DFT results

Q: What does HISS give for a (001)-oriented film of Fe3Co4 (around 10 Å thick, {100} surface in the parent cubic setting, substitutional Ni on the outermost Co sites) (remark: doubtful: the cells may be in different spin or electronic states, so their differences needn't come from the stated change)?
A: The magnetization M is 2.27 μB per atom.